Computed values

At the r²SCAN level, a Zn atom (with a share of the trapped electrons; neighbours O at 1.98, 2.06 and 2.22 Å; nearest metal Ga at 2.49 Å; 3.62 Å from the defect) at an O vacancy holding one H (charge -1; as H on metal; the missing O was bonded to 2 Ga and 1 Zn; nearest metals Ga at 1.7 Å, Zn at 2.0 Å, Ga at 2.5 Å, Zn at 3.0 Å and Ga at 3.1 Å) in non-crystalline Ga-Zn oxide of metal composition Ga:Zn = 2:1 (remark: such values missed their lab check; a learned potential made the glass; metals trap two of the electrons) shows a ⁶⁷Zn quadrupole coupling C_Q (eQV_zz/h) of 21.9 MHz and a quadrupolar asymmetry of 0.89.
According to HSE06 on r2SCAN geometries, a Zn atom (bonded to 3 O and 1 H; to 4 O without the defect; 1.69 Å from the defect) at an O vacancy holding two H (charge +2; as one H on metal and a hydroxyl; the missing O was bonded to 4 Zn; nearest metals Zn at 1.9 Å, Zn at 2.0 Å, Zn at 2.2 Å, Zn at 2.4 Å and Zn at 2.7 Å) in non-crystalline In-Zn oxide of metal composition In:Zn = 1:5 (remark: such values missed their lab check; a learned potential made the glass) has a ⁶⁷Zn quadrupole coupling C_Q (eQV_zz/h) of 9.0 MHz.
According to HSE06 on r2SCAN geometries, a Zn atom (bonded to 3 O at 1.84 to 1.99 Å) in non-crystalline Ga-Zn oxide of metal composition Ga:Zn = 1:2 (non-defective cell, melt-quench realization 6) (remark: such values missed their lab check; a learned potential made the glass) has a ⁶⁷Zn quadrupole coupling C_Q (eQV_zz/h) of 45.9 MHz.
At the HSE06 on r2SCAN geometries level, a Zn atom (bonded to 4 O; 2.44 Å from the defect) at interstitial H (charge +1; as a hydroxyl; nearest metals Zn at 2.4 Å, Ga at 2.5 Å, In at 2.7 Å, In at 2.7 Å and In at 3.0 Å) in amorphous In-Ga-Zn oxide (In:Ga:Zn = 5:1:6) (remark: such values missed their lab check; a learned potential made the glass; includes a lasting rearrangement of the glass) shows a ⁶⁷Zn quadrupole coupling C_Q (eQV_zz/h) of 14.8 MHz.
According to LAK on r2SCAN geometries, a Zn atom (neighbours O at 1.82, 1.88 and 1.94 Å; nearest metal Ga at 2.72 Å; 3.38 Å from the defect) at an O vacancy (charge +2; the missing O was bonded to 1 In, 1 Ga and 2 Zn; nearest metals Ga at 2.5 Å, In at 2.6 Å, Zn at 2.6 Å, Zn at 3.4 Å and Ga at 3.5 Å) in amorphous In-Ga-Zn-O (In:Ga:Zn = 1:2:1) (remark: such values missed their lab check; a learned potential made the glass) has a ⁶⁷Zn quadrupole coupling C_Q (eQV_zz/h) of 51.5 MHz and a quadrupolar asymmetry of 0.65.
At the LAK on r2SCAN geometries level, a Zn atom (neighbours O at 1.89, 1.91 and 2.06 Å; H at 1.66 Å; nearest metal In at 2.88 Å; 1.66 Å from the defect) at an O vacancy with one H 3.4 Å away (charge -1; as H on metal; the missing O was bonded to 3 In and 1 Zn; the metals nearest to the vacant site are Ga at 1.6 Å, In at 1.7 Å, In at 2.4 Å, Zn at 3.0 Å and In at 3.6 Å) in amorphous In-Ga-Zn-O (In:Ga:Zn = 2:1:1) (remark: such values missed their lab check; a learned potential made the glass; metals trap two of the electrons, and in HSE06 such forms are almost never as stable as charge +1) shows a ⁶⁷Zn quadrupole coupling C_Q (eQV_zz/h) of -24.7 MHz and a quadrupolar asymmetry of 0.73.
According to HSE06 on r2SCAN geometries, a Zn atom (bonded to 5 O; to 4 O without the defect; 3.08 Å from the defect) at an O vacancy with one H 2.6 Å away (charge -1; as H on metal; the missing O was bonded to 1 In and 2 Ga; the metals nearest to the vacant site are Ga at 1.4 Å, In at 1.9 Å, Ga at 2.1 Å, Zn at 3.1 Å and Ga at 3.4 Å) in amorphous In-Ga-Zn-O (In:Ga:Zn = 1:4:1) (remark: such values missed their lab check; a learned potential made the glass; metals trap two of the electrons, and in HSE06 such forms are almost never as stable as charge +1) has a ⁶⁷Zn quadrupole coupling C_Q (eQV_zz/h) of 15.6 MHz.
At the HSE06 on r2SCAN geometries level, a Zn atom (bonded to 4 O; to 5 O without the defect; 3.35 Å from the defect) at an O vacancy holding two H (charge 0; as two H on metals; the missing O was bonded to 2 Ga and 2 Zn; nearest metals Zn at 1.9 Å, Ga at 2.0 Å, Ga at 2.1 Å, Zn at 2.4 Å and Zn at 3.4 Å) in amorphous In-Ga-Zn oxide (In:Ga:Zn = 1:3:2) (remark: such values missed their lab check; a learned potential made the glass; the sign means little, as η is near 1) shows a ⁶⁷Zn quadrupole coupling C_Q (eQV_zz/h) of -7.2 MHz.
At the HSE06 on r2SCAN geometries level, a Zn atom (bonded to 4 O; to 5 O without the defect; 3.36 Å from the defect) at an O vacancy holding two H (charge 0; as two H on metals; the missing O was bonded to 2 In and 2 Zn; nearest metals In at 2.0 Å, Zn at 2.0 Å, Zn at 2.2 Å, In at 2.7 Å and Ga at 3.3 Å) in melt-quenched amorphous InGaZnO4 (quench rate 3 K/ps) (remark: such values missed their lab check; a learned potential made the glass) shows a ⁶⁷Zn quadrupole coupling C_Q (eQV_zz/h) of -27.8 MHz.
At the LAK on r2SCAN geometries level, a Zn atom (bonded to 3 O; to 4 O without the defect; 1.56 Å from the defect) at an O vacancy (charge 0; the missing O was bonded to 4 Zn; nearest metals Zn at 1.6 Å, Zn at 1.7 Å, Zn at 1.8 Å, Zn at 2.4 Å and Zn at 3.4 Å) in non-crystalline In-Zn oxide of metal composition In:Zn = 1:2 (remark: such values missed their lab check; a learned potential made the glass) shows a ⁶⁷Zn quadrupole coupling C_Q (eQV_zz/h) of 15.7 MHz.
According to r²SCAN, a Zn atom (bonded to 4 O; 3.49 Å from the defect) at an O vacancy with one H 2.6 Å away (charge -1; as H on metal; the missing O was bonded to 1 Ga and 2 Zn; the metals nearest to the vacant site are Zn at 1.4 Å, Zn at 1.5 Å, Zn at 1.8 Å, Ga at 2.5 Å and Zn at 2.9 Å) in non-crystalline Ga-Zn oxide of metal composition Ga:Zn = 1:5 (remark: such values missed their lab check; a learned potential made the glass; it may ionize in a larger cell; metals trap two of the electrons, and in HSE06 such forms are almost never as stable as charge +1) has a ⁶⁷Zn quadrupole coupling C_Q (eQV_zz/h) of -16.9 MHz and a quadrupolar asymmetry of 0.80.
According to HSE06 on r2SCAN geometries, a Zn atom (bonded to 4 O; 3.89 Å from the defect) at an O vacancy (charge +2; the missing O was bonded to 2 Ga and 2 Zn; nearest metals Ga at 2.2 Å, Zn at 2.4 Å, Zn at 2.5 Å, Ga at 2.6 Å and Ga at 3.2 Å) in non-crystalline Ga-Zn oxide of metal composition Ga:Zn = 1:1 (remark: such values missed their lab check; a learned potential made the glass; the sign means little, as η is near 1) has a ⁶⁷Zn quadrupole coupling C_Q (eQV_zz/h) of -22.4 MHz.
At the LAK on r2SCAN geometries level, a Zn atom (bonded to 3 O; to 4 O without the defect; 1.55 Å from the defect) at an O vacancy with one H 3.6 Å away (charge -1; as H on metal; the missing O was bonded to 4 Zn; the metals nearest to the vacant site are Zn at 1.6 Å, In at 1.6 Å, Zn at 1.9 Å, Zn at 3.3 Å and Zn at 3.5 Å) in amorphous In-Ga-Zn-O (In:Ga:Zn = 1:3:6) (remark: such values missed their lab check; a learned potential made the glass; metals trap two of the electrons, and in HSE06 such forms are almost never as stable as charge +1) shows a ⁶⁷Zn quadrupole coupling C_Q (eQV_zz/h) of -25.6 MHz.
According to HSE06 on r2SCAN geometries, a Zn atom (neighbours O at 1.90, 1.92 and 1.94 Å; nearest metal Zn at 2.77 Å; 2.52 Å from the defect) at an O vacancy (charge +2; the missing O was bonded to 2 In and 1 Zn; nearest metals In at 2.2 Å, In at 2.3 Å, Zn at 2.5 Å, Zn at 2.9 Å and Ga at 3.5 Å) in amorphous In-Ga-Zn-O (In:Ga:Zn = 2:1:2) (remark: such values missed their lab check; a learned potential made the glass) has a ⁶⁷Zn quadrupole coupling C_Q (eQV_zz/h) of 52.0 MHz and a quadrupolar asymmetry of 0.14.
At the LAK on r2SCAN geometries level, a Zn atom (with a share of the trapped electrons; neighbours O at 1.91, 1.95 and 2.02 Å; nearest metal In at 2.60 Å; 2.06 Å from the defect) at an O vacancy with one H 3.1 Å away (charge -1; as H on metal; the missing O was bonded to 2 Ga and 1 Zn; the metals nearest to the vacant site are In at 1.8 Å, Zn at 2.1 Å, Ga at 2.7 Å, In at 3.0 Å and Ga at 3.1 Å) in amorphous In-Ga-Zn-O (In:Ga:Zn = 1:1:2) (remark: such values missed their lab check; a learned potential made the glass; it may ionize in a larger cell; metals trap two of the electrons, and in HSE06 such forms are almost never as stable as charge +1) shows a ⁶⁷Zn quadrupole coupling C_Q (eQV_zz/h) of 23.7 MHz and a quadrupolar asymmetry of 0.36.
According to LAK on r2SCAN geometries, a Zn atom (bonded to 4 O; 3.74 Å from the defect) at an O vacancy with one H 3.0 Å away (charge -1; as H on metal; the missing O was bonded to 1 In and 3 Zn; the metals nearest to the vacant site are Zn at 1.4 Å, Zn at 1.5 Å, In at 2.1 Å, Zn at 2.5 Å and Zn at 3.2 Å) in non-crystalline In-Zn oxide of metal composition In:Zn = 1:3 (remark: such values missed their lab check; a learned potential made the glass; it may ionize in a larger cell; metals trap two of the electrons, and in HSE06 such forms are almost never as stable as charge +1) has a ⁶⁷Zn quadrupole coupling C_Q (eQV_zz/h) of -19.5 MHz.
According to r²SCAN, a Zn atom (bonded to 5 O; 3.86 Å from the defect) at an O vacancy holding one H (charge +1; as H on metal; the missing O was bonded to 2 In and 2 Zn; nearest metals In at 1.9 Å, Zn at 2.0 Å, Zn at 2.2 Å, In at 3.0 Å and Ga at 3.0 Å) in amorphous In-Ga-Zn oxide (In:Ga:Zn = 1:1:4) (remark: such values missed their lab check; a learned potential made the glass) has a ⁶⁷Zn quadrupole coupling C_Q (eQV_zz/h) of -30.0 MHz and a quadrupolar asymmetry of 0.78.
At the LAK on r2SCAN geometries level, a Zn atom (bonded to 5 O; to 4 O without the defect; 2.33 Å from the defect) at an O vacancy holding one H (charge +1; as H on metal; the missing O was bonded to 1 In, 1 Ga and 1 Zn; nearest metals Ga at 1.8 Å, In at 2.1 Å, Zn at 2.3 Å, Ga at 3.1 Å and In at 3.7 Å) in amorphous In-Ga-Zn-O (In:Ga:Zn = 3:2:1) (remark: such values missed their lab check; a learned potential made the glass) shows a ⁶⁷Zn quadrupole coupling C_Q (eQV_zz/h) of 19.7 MHz.
At the HSE06 on r2SCAN geometries level, a Zn atom (bonded to 4 O; 3.65 Å from the defect) at interstitial H (charge -1; as H on metal; nearest metals Zn at 1.6 Å, Zn at 1.8 Å, Zn at 3.0 Å, Zn at 3.6 Å and Ga at 3.7 Å) in amorphous In-Ga-Zn oxide (In:Ga:Zn = 3:1:2) (remark: such values missed their lab check; a learned potential made the glass; usually not the lowest form at this charge; includes a lasting rearrangement of the glass) shows a ⁶⁷Zn quadrupole coupling C_Q (eQV_zz/h) of 13.2 MHz.
According to r²SCAN, a Zn atom (bonded to 4 O; 2.15 Å from the defect) at an O vacancy (charge +2; the missing O was bonded to 2 In and 2 Zn; nearest metals Zn at 2.1 Å, In at 2.2 Å, In at 2.4 Å, Zn at 3.1 Å and In at 3.8 Å) in amorphous In-Ga-Zn oxide (In:Ga:Zn = 3:1:1) (remark: such values missed their lab check; a learned potential made the glass) has a ⁶⁷Zn quadrupole coupling C_Q (eQV_zz/h) of 26.6 MHz and a quadrupolar asymmetry of 0.65.
According to LAK on r2SCAN geometries, a Zn atom (bonded to 4 O; 3.77 Å from the defect) at an O vacancy (charge 0; the missing O was bonded to 3 In; nearest metals In at 1.8 Å, In at 2.0 Å, In at 2.5 Å, Zn at 3.4 Å and Ga at 3.5 Å) in amorphous In-Ga-Zn-O (In:Ga:Zn = 2:3:1) (remark: such values missed their lab check; a learned potential made the glass) has a ⁶⁷Zn quadrupole coupling C_Q (eQV_zz/h) of 30.2 MHz.
According to HSE06 on r2SCAN geometries, a Zn atom (neighbours O at 1.88, 1.95, 2.00 and 2.07 Å; nearest metal Ga at 2.98 Å; 2.33 Å from the defect) at interstitial H (charge +1; as a hydroxyl; nearest metals Ga at 2.3 Å, Zn at 2.3 Å, Ga at 2.6 Å, Ga at 2.7 Å and Ga at 2.8 Å) in non-crystalline Ga-Zn oxide of metal composition Ga:Zn = 5:1 (remark: such values missed their lab check; a learned potential made the glass; includes a lasting rearrangement of the glass) has a ⁶⁷Zn quadrupole coupling C_Q (eQV_zz/h) of 25.8 MHz and a quadrupolar asymmetry of 0.64.
According to r²SCAN, a Zn atom (bonded to 4 O at 1.95 to 2.04 Å) in amorphous In-Ga-Zn oxide (In:Ga:Zn = 2:1:3) (defect-free, quenched sample 4) (remark: such values missed their lab check; a learned potential made the glass) has a ⁶⁷Zn quadrupole coupling C_Q (eQV_zz/h) of -13.1 MHz and a quadrupolar asymmetry of 0.58.